First-principles data

Q: What does r2SCAN give for Na6Tl3In (space group No. 11)?
A: The shear modulus of elasticity is 8 GPa and the elastic modulus is 21 GPa.

Q: What does r2SCAN give for In2AlP3 (space group No. 44) (carriers: holes, per-atom: 0.05)?
A: The superconducting Tc at 0.05 holes/atom (r2SCAN) is 0.0 K, the Tc (anisotropic, r2SCAN, 0.05 holes/atom) is 0.0 K, the e-ph coupling parameter for 0.05 doped holes per atom using the r²SCAN functional is 0.206 and the r2SCAN logarithmically averaged phonon energy ħω_log at a doping of 0.05 holes per atom is 18.3 meV.

Task: estimate the HSE06, with r2SCAN's spin-orbit correction result for Sr3In2P4 (space group Pnnm).
Answer: calculated energy gap of the photodiode's absorbing layer 1.31 eV

Q: What does r2SCAN give for CaMgNi4 (space group F-43m)?
A: The shear modulus of elasticity is 56 GPa and the elastic modulus is 144 GPa.

Task: estimate the r2SCAN, from the Fermi surface result for SrPd2Zn2 (space group No. 139).
Answer: average plasma frequency ωp 4.60 eV

Task: estimate the r2SCAN result for Mg2SeS (space group P-4m2).
Answer: largest principal value of the r2SCAN BTE lattice thermal conductivity tensor at 300 K 22.04 W m⁻¹ K⁻¹

Task: estimate the G0W0@PBEsol result for L12 Fe3Ge.
Answer: electron lifetime at 2 eV (G0W0 on PBEsol) 2.1 fs, PBEsol+G₀W₀ inelastic mean free path (IMFP) of 2 eV electrons 0.9 nm, PBEsol+G₀W₀ inelastic mean free path (IMFP) of 5 eV electrons 1.2 nm, τh at 2 eV (G₀W₀, PBEsol starting point) 3.4 fs, hot-hole inelastic scattering length at 2 eV by G0W0 starting from PBEsol 0.5 nm and IMFP of majority-spin electrons relative to minority-spin electrons at 2 eV (single-shot GW, PBEsol orbitals) 11.9

Q: What does r2SCAN give for PrRe4Si2 (space group No. 65)?
A: The intermediate principal plasma energy normalized to the largest is 0.89, the solar absorptance αs (flat surface) is 52 %, the T_vis (daylight, 10 nm thick film) is 32 %, the −ε1/ε2 at 633 nm is 0.00, the 633 nm reflectivity is 41 % and the ΔR between polarizations at 633 nm is 10 points.